{"formula": "orthorhombic Al2SrSe4", "sg": "Cccm", "case": "point defect In_Al, 1-in-16 replacement", "xc": "PBEsol", "theoretical widest gap near the Fermi level [eV]": 2.687, "theoretical gap between filled and empty levels [eV]": 2.687}
{"formula": "orthorhombic ordered AlP0.625Sb0.375", "sg": "Amm2", "xc": "LDA", "theoretical widest gap near the Fermi level [eV]": 0.621, "theoretical gap between filled and empty levels [eV]": 0.621}
{"formula": "Na2MgAlF7", "sg": "Imma", "xc": "PBE0", "theoretical widest gap near the Fermi level [eV]": 9.938, "theoretical gap between filled and empty levels [eV]": 9.938}
{"formula": "orthorhombic ordered TiPtGe0.6Si0.4", "sg": "Imm2", "case": "point defect Pt_Si^×, 30-atom simulation cell", "xc": "DSH", "remark": "doubtful: the moment doesn't fit the electron count, so bands are partly filled on this k-mesh", "theoretical widest gap near the Fermi level [eV]": 0.699, "theoretical gap between filled and empty levels [eV]": 0.000, "net spin moment of the cell [μB]": 1, "largest spin moment on one atom [μB]": 0.207}